Computed values

Substitutional Cl on the N site (Cl_N) (site 2 of 3) in Hf3Zr4N7 in R3 (site fraction 1/14) was studied in PBEsol (remark: doubtful), where its substitution energy E_sub equals 4.15 eV.